Simulation summary

## tetragonal Co2 Ni1 Ru1 Si8 (space group P4/mmm), at 4 GPa
SevenNet-l3i5 (machine-learned potential) results
volume: 13.2 Å³/atom

## orthorhombic Ba1 O6 Pb1 Zr2 (space group Pmm2)
r²SCAN results
volume: 14.8 Å³/atom

## SnCdGe2Sb4 (space group Cm)
PET-OMat-S (machine-learned potential) results
volume: 32.6 Å³/atom

## CuPt-ordered GaAlAs2 (space group R3m), +2.4% uniaxial strain along [0001]
GGA-PBEsol results
volume: 23.3 Å³/atom